First-principles data

When Li4ZrTiO6 (C2/m) is calculated with G₀W₀@r2SCAN, the computed excess of the least direct gap over the band gap by G0W0, before the exciton is 0.09 eV.